DFT results

When Sn_Ga with an additional F near the a-SiO2/a-InGaZnO4 interface, model 2 (2.5 Å deep in a-InGaZnO4, measured from interface 1) is calculated with DFT-r2SCAN (remark: one site in one model; one charge is only metastable; includes a wider rearrangement of the stack; the same calculation in HSE06 missed its lab check), the +1/0 CTL referenced to the VBM of amorphous InGaZnO4 is -2.67 eV. We ran HISS on O vacancy with added N near the amorphous Al2O3/amorphous InGaZnO4 interface (0.6 Å deep in a-Al2O3, measured from interface 1) (remark: one site in one model; includes a wider rearrangement of the stack; the same calculation in HSE06 missed its lab check) and found that its +3/+2 CTL referenced to the VBM of amorphous InGaZnO4 is 1.83 eV, its +2/0 CTL referenced to the VBM of amorphous InGaZnO4 is 2.42 eV and its +2/-1 CTL referenced to the VBM of amorphous InGaZnO4 is 2.34 eV. We ran DFT-r2SCAN on Si substituting for Hf near the a-HfO2/a-InGaZnO4 interface (distance to interface 2 = 2.5 Å, in a-HfO2, O coordination number 6) (remark: one site in one model; the glass itself may hold the carrier; includes a wider rearrangement of the stack; the same calculation in HSE06 missed its lab check) and found that its +2/0 CTL referenced to the VBM of amorphous InGaZnO4 is 0.48 eV.